First-principles data

HgCd3SeTe3 (Cm) by PET-OMat-S+D3(BJ) (machine-learned potential) -> modulus of rigidity (Hill average) 12.22 GPa, polycrystalline Young's modulus (Hill) 33.32 GPa, max. Γ phonon freq. (computed cell) 169.0 1/cm, energy relative to the composition-weighted average of Cd4SeTe3 and Hg4SeTe3 in their Cm forms 2.511 meV atom⁻¹, Poisson's ratio (Voigt–Reuss–Hill average) 0.363, longitudinal sound velocity vl (polycrystalline) 3.019 km s⁻¹
cubic ZrO2 (Fm-3m) by PET-OMAD-S (machine-learned potential) -> modulus of rigidity (Hill average) 112.9 GPa, polycrystalline Young's modulus (Hill) 293.7 GPa, Poisson's ratio (Voigt–Reuss–Hill average) 0.300, longitudinal sound velocity vl (polycrystalline) 7.915 km s⁻¹, vt (polycrystal) 4.230 km s⁻¹, Debye temperature ΘD from the average sound velocity 636.3 K [lab value: Young's modulus = 200 GPa (cubic, ceramic, 293 K), Poisson's ratio = 0.31 (cubic, 298 K); ZrO2 (baddeleyite, P21/c): shear modulus = 97 GPa; ZrO2 (phase not stated): longitudinal speed of sound = 7020 m/s (ceramic, sample density 5.70 g/cm3), transverse speed of sound = 3660 m/s, or 3.66 km/s (ceramic, sample density 5.70 g/cm3)]
Ga2AlLuO6 (Cm) by MACE-MPA-0 (machine-learned potential) (remark: doubtful) -> modulus of rigidity (Hill average) 72.53 GPa, polycrystalline Young's modulus (Hill) 184.9 GPa, max. Γ phonon freq. (computed cell) 736.2 1/cm, Poisson's ratio (Voigt–Reuss–Hill average) 0.275, longitudinal sound velocity vl (polycrystalline) 6.145 km s⁻¹, vt (polycrystal) 3.424 km s⁻¹
AlGa4Sb3As2 (Imm2) by MACE-MPA-0 (machine-learned potential) -> modulus of rigidity (Hill average) 27.10 GPa, polycrystalline Young's modulus (Hill) 69.08 GPa, max. Γ phonon freq. (computed cell) 306.0 1/cm, energy relative to the composition-weighted average of Ga4AlSb5 and Ga4AlAs5 in their Imm2 forms 21.72 meV atom⁻¹, Poisson's ratio (Voigt–Reuss–Hill average) 0.275, calculated Vickers hardness (empirical relation) 4.092 GPa
VTiSi4 (F222) by SevenNet-0 (machine-learned potential) -> modulus of rigidity (Hill average) 59.11 GPa, polycrystalline Young's modulus (Hill) 158.6 GPa, Poisson's ratio (Voigt–Reuss–Hill average) 0.342, longitudinal sound velocity vl (polycrystalline) 7.537 km s⁻¹, vt (polycrystal) 3.694 km s⁻¹, Debye temperature ΘD from the average sound velocity 518.8 K
Bi3LiNa2S6 (C2/m) by PBE -> modulus of rigidity (Hill average) 23.01 GPa, polycrystalline Young's modulus (Hill) 58.08 GPa, max. Γ phonon freq. (computed cell) 249.4 1/cm, Poisson's ratio (Voigt–Reuss–Hill average) 0.262, longitudinal sound velocity vl (polycrystalline) 3.737 km s⁻¹, vt (polycrystal) 2.122 km s⁻¹
ordered Sr0.25Ca0.75Mg2 (P3m1) by MACE-MPA-0 (machine-learned potential) -> modulus of rigidity (Hill average) 17.38 GPa, polycrystalline Young's modulus (Hill) 43.38 GPa, max. Γ phonon freq. (computed cell) 248.0 1/cm, energy relative to the composition-weighted average of CaMg2 and SrMg2 in their P63/mmc forms 1.442 meV atom⁻¹, Poisson's ratio (Voigt–Reuss–Hill average) 0.248, longitudinal sound velocity vl (polycrystalline) 5.209 km s⁻¹
BiSr2Ba2Sb (Imm2) by SevenNet-0 (machine-learned potential) -> modulus of rigidity (Hill average) 7.98 GPa, polycrystalline Young's modulus (Hill) 21.31 GPa, max. Γ phonon freq. (computed cell) 91.03 1/cm, energy relative to the composition-weighted average of Ba4BiSb and Sr4BiSb in their I4mm forms 9.270 meV atom⁻¹